Calculated properties

Zn4SnGeO8 (C2/m), neutral Ge-on-Zn antisite defect (4-fold site), calculated in a cell of 28 atoms by r2SCAN+rVV10 => calculated largest Eg near the Fermi energy 0.334 eV, calculated HOMO-LUMO gap 0.201 eV